Calculated properties

r2SCAN gives Sc<sub>2</sub>PBi [P6<sub>3</sub>/mmc] a ΔH<sub>f</sub> of -1.26 eV atom⁻¹.
MACE-MPA-0 (machine-learned potential) gives Mn3Ir4 [I4/mmm] a ΔH<sub>f</sub> of -0.10 eV atom⁻¹.
HSE06 gives Mg2ZnAl [Amm2] (remark: doubtful: it includes the strain energy of another functional's geometry) a ΔH<sub>f</sub> of -0.03 eV atom⁻¹.
HSE06 predicts that AgGaO2 [P3m1] (remark: doubtful: it includes the strain energy of another functional's geometry) has a ΔH<sub>f</sub> of -1.22 eV atom⁻¹.
PBEsol predicts that Ga<sub>2</sub>BiO<sub>5</sub> [C2/c] has a ΔH<sub>f</sub> of -1.52 eV atom⁻¹.
BEEF-vdW predicts that CaMg5ZnCu [C2/m] (remark: doubtful: it includes the strain energy of another functional's geometry) has a ΔH<sub>f</sub> of -0.09 eV atom⁻¹.
HSE06 gives La<sub>2</sub>Y<sub>3</sub>ScS<sub>9</sub> [P3m1] a ΔH<sub>f</sub> of -2.18 eV atom⁻¹.
revTPSS predicts that Ni<sub>2</sub>CuSn [Pmmn] (remark: doubtful: it includes the strain energy of another functional's geometry) has a ΔH<sub>f</sub> of -0.21 eV atom⁻¹.